## intermetallic Nb2TiMo (space group F-43m), at the lattice parameters of Nb2WMo
DFT-HSE06 results
near-Fermi-level density of states (DOS, window half-width ≈ 0.2 eV): 1.139 states/eV per atom
average band velocity magnitude at EF: 5.943 10⁵ m/s

## vanadium dioxide (space group Pnnm), at the lattice parameters of MnO2
DFT-HSE06 results
net spin moment: 0.3 Bohr magnetons per atom

## CdBe4S2Se3 (space group Imm2)
TASK results
calculated band gap: 3.5 eV

## HfTa3N4 (hafnium tantalum nitride) (space group Pmmm)
DFT-PBEsol results
B0: 342 GPa

## SrCaZn2Cl8 (strontium calcium zinc chloride) (space group I-4)
optB88-vdW results
mean atomic volume: 25 Å³/atom

## ZrInAl2 (space group P4/mmm)
optB88-vdW results
remark: doubtful
average band velocity magnitude at EF: 6.131 10⁵ m/s

## WAlS3O (space group P-1)
DFT (LDA) results
remark: doubtful: it includes the strain energy of another functional's geometry
E_f: -1.0 eV per atom

## BiAs3S2Te4 (space group R3m)
PET-OMat-S+D3(BJ) (machine-learned potential) results
remark: without LO-TO splitting
ω_max(Γ): 235 1/cm

## InGa2AlSb4 (indium gallium aluminum antimonide) (space group P-42m), (001) in-plane biaxial strain of +2%, no out-of-plane cell relaxation
optB88-vdW results
calculated band gap: 0.0 eV

## intermetallic W6IrAl (space group Pm-3)
MS-B86bl results
E_f: -0.1 eV per atom

## Cd2Hg2SeTe3 (space group R3m)
DFT-r2SCAN results
mean atomic volume: 34 Å³/atom

## GaB2NSb2 (space group P3m1)
DFT-r2SCAN results
ρ: 5.921 g cm⁻³
average nearest-neighbor distance: 1.992 angstrom
unit cell dimension a: 3.579 angstrom
cell parameter along the c axis: 8.821 angstrom
mean first-shell distance at the Sb site: 2.245 angstrom